## N at the Σ7 (0001) twist grain boundary in hcp Ru, 0.75 solute atoms per nm²
r2SCAN meta-GGA results
remark: this method missed its lab check
energy change on moving the solute from its most stable bulk Ru site to the most stable segregation site (negative if bound): -1.51 eV